First-principles data

tetragonal Mg₅In₄Bi (P4/mmm) was studied in r2SCAN, where its intensity reflection coefficient at 450 nm equals 75 %, its intensity reflection coefficient at 550 nm equals 79 %, its intensity reflection coefficient at 633 nm equals 78 % and its intensity reflection coefficient at 650 nm equals 78 %.